First-principles data

Crystal, Space group, Case, Theory, Remark, Result
In3PSb2, I-4m2, -, PET-MAD-S 1.6 (machine-learned potential), without LO-TO splitting, top optical phonon 275 cm-1
H4CoO2BrCl, Cm, spins ferromagnetic, AM05, -, largest spin moment on one atom 2.417 μB
Br1 Co2 P1, P-6m2, -1% biaxial strain parallel to (0001), MACE-MPA-0 (machine-learned potential), -, lowest optical phonon at the zone centre (negative if imaginary) 58.10 cm⁻¹
Mo1 Ru1 V2, Fm-3m, at a pressure of 3 GPa, WC, -, density of states within about 0.2 eV of the Fermi level 0.535 states/eV per atom
F2 Ga1 H1, P4/mmm, -, PBE0, -, calculated smallest direct gap 4.200 eV
Au1 In1 O1, Cmme, -, PBE+D3(BJ), doubtful, density of states within about 0.2 eV of the Fermi level 0.077 states/eV per atom
Al2 Si2 Sr1, P-3m1, +2% [0001] uniaxial strain, GGA-PBEsol, without LO-TO splitting, top optical phonon 368 cm-1
Al3 Ga1 In2 N6, Cm, -3.6% biaxial strain parallel to (001), MACE-MPA-0 (machine-learned potential), -, volume 11.8 Å³/atom
In1 N6 Sc4 Y1, Amm2, -, r²SCAN, -, longest distance from In to its first shell of neighbours 2.324 Å
Hf1 O8 Zr3, I-42m, cell parameters taken from Zr3GeO8, GGA-PBE, -, mean electron mass 0.87 m_e
O3-NaCoO2, R-3m, +2% [1-100] uniaxial strain, GGA-PBEsol, doubtful, mean electronic relative permittivity 8.375; long-wavelength refractive index (mean over directions) 2.894
ScInN2, R-3m, "+2% biaxial strain in the (0001) plane, other dimensions held", GGA-PBEsol, -, "energy relative to the unstrained cell 13.66 meV/atom; mean in-plane stress, positive in tension 9.075 GPa"